| Compound | Symmetry | Case | Method | Density of states within about 0.2 eV of the Fermi energy [states/eV per atom] |
|---|---|---|---|---|
| monoclinic La2CoSiGe | Cm | -2.4% uniaxial strain along [100] | r2SCAN meta-GGA | 0.724 |